Computed values

## Sr2BiTaO6 (C2/m), (31-1) surface
r2SCAN meta-GGA results
γ_surf: 0.76 J/m²